Within DD-PBE0 on HSE06 geometries, the calcium–manganese complex (Ca_{Ga}–Mn_{Ga}) in GaN (charge 0, spin 3/2, about Cs symmetry, nucleus: Ca with 4 N at 2.21 to 2.29 Å, part of the defect, 3.17 Å from the atom with the most spin) is found to have a quadrupole coupling eQVzz/h of ⁴³Ca of -1.51 MHz and a net spin on the atom (in its Voronoi cell) of 0.003 electrons.